{"formula": "Ag₂AuPt(010) surface", "sg": "C2/m", "case": "d_slab = 8.5 Å", "xc": "GGA-PBEsol", "calculated band gap [eV]": 0.00}
{"formula": "Ag2Au6Ga2Sb", "sg": "Cm", "xc": "GGA-PBEsol", "density [g/cm³]": 14.30, "mean distance to the nearest neighbour [Å]": 2.727, "lattice constant a [Å]": 15.30, "lattice constant b [Å]": 4.002, "lattice constant c [Å]": 6.565, "β of the conventional cell [°]": 106.6}